Calculated properties

Task: estimate the HSE result for Sr8Ca8Y7Ru8O45(BO3) in P1.
Answer: calculated E_gap 2.3 eV

Task: estimate the G0W0 with spin-orbit coupling result for pyrite-type CdSe2 in Pa-3.
Answer: calculated E_gap 1.6 eV

Q: What does r2SCAN+rVV10 give for LiAuSc6I12 in R-3?
A: The calculated E_gap is 0.8 eV.

Task: estimate the HSE result for RbCuGaAlS4 in C2/c.
Answer: calculated E_gap 2.9 eV

Q: What does HSE give for Ca2As2O5 in Pnma?
A: The calculated E_gap is 3.9 eV.

Task: estimate the DD-RSH-CAM with spin-orbit coupling result for Li2Ba2AgAsTe2 in P3m1.
Answer: calculated E_gap 1.2 eV

Task: estimate the HSE result for ScAl7O12 in R3c.
Answer: calculated E_gap 7.5 eV

Task: estimate the HSE result for NaPrTe2 in Fd-3m (remark: 4f levels left out).
Answer: calculated E_gap 1.6 eV

Task: estimate the HSE result for W2O5 in P-1.
Answer: calculated E_gap 0.0 eV

Task: estimate the HSE result for Sc2Si9C9O4 in P3m1.
Answer: calculated E_gap 1.5 eV

Q: What does r2SCAN+U+rVV10 give for MnSc2O4 in Fd-3m?
A: The calculated E_gap is 3.5 eV.

Task: estimate the HSE result for Y4N2Po3 in C2/m.
Answer: calculated E_gap 0.7 eV

Q: What does r²SCAN give for Sc3B5Bi in P-6m2?
A: The calculated E_gap is 0.0 eV.

Q: What does r²SCAN give for Ta4Ir5Ga in P2/m?
A: The calculated E_gap is 0.0 eV.

Task: estimate the HSE result for Ba7Bi2V6O25 in P1.
Answer: calculated E_gap 4.0 eV

Q: What does HSE give for BaThP2 in R-3m?
A: The calculated E_gap is 0.8 eV.

Task: estimate the r²SCAN result for Pt4Sn3Ge in P6_3/mmc.
Answer: calculated E_gap 0.0 eV

Task: estimate the HSE result for Lu5Y6AgO18 in Cm.
Answer: calculated E_gap 2.0 eV

Q: What does r2SCAN+U+rVV10 give for krautite MnHAsO4·H2O?
A: The calculated E_gap is 2.6 eV.

Experiment gives Sr2MgWO6 (I4/m) an optical gap of 3.6 eV (onset of absorption, approximate).
Task: estimate the r²SCAN result for double perovskite strontium magnesium tungstate in I4/m.
Answer: calculated E_gap 3.5 eV

Q: What does r2SCANh give for Ag16Al15ReTe8S24 in P1 (spin polarisation off)?
A: The calculated E_gap is 1.4 eV.

Q: What does HSE give for Mo4Cr4Tc4Si23 in P1?
A: The calculated E_gap is 0.7 eV.

Task: estimate the r²SCAN result for Li7Ti16N24 in Cmmm.
Answer: calculated E_gap 0.0 eV

In the lab, CdSnP2 (I-42d) shows a band gap of 1.17 eV (chalcopyrite, direct, lowest interband transition A).
Task: estimate the HSE result for chalcopyrite cadmium tin phosphide in I-42d.
Answer: calculated E_gap 1.2 eV

Q: What does r2SCAN+rVV10 give for LaYO2(CN2) in Pbam?
A: The calculated E_gap is 3.6 eV.

Task: estimate the HSE result for PrScS3 in Pnma (remark: 4f levels left out).
Answer: calculated E_gap 2.9 eV

Task: estimate the HSE result for CaCu2ZrO4 in Pbcm.
Answer: calculated E_gap 3.5 eV

Task: estimate the HSE result for Cd2(NH3)F4 in R-3m.
Answer: calculated E_gap 4.5 eV

Task: estimate the HSE result for MgCrPt4 in P4/mmm.
Answer: calculated E_gap 0.0 eV

Task: estimate the HSE result for Rb2Cu2HfSe4 in P4_2/mcm.
Answer: calculated E_gap 2.8 eV

Task: estimate the HSE result for LaPaO4 in Pbcm.
Answer: calculated E_gap 4.7 eV

Q: What does HSE give for NaLi10Ca4NbSi4S20 in C2?
A: The calculated E_gap is 2.4 eV.